Simulation summary

| Formula | Functional | Remark | Length of the breaking Cl-Si bond in the transition state [Å] | Imaginary frequency of the transition state (magnitude, rigid slab) [cm-1] | Transition-state net Bader charge of the adsorbate [e] | ΔZPE‡ (forward) [eV] |
|---|---|---|---|---|---|---|
| the reaction SiBrCl2* → SiBrCl* + Cl* on Sc/Si-terminated ScSi(010) (axes c < a < b) | rev-vdW-DF2 | the barrier may be too low, as DFT didn't follow the whole path | 2.59 | 15 | -1.20 | -0.01 |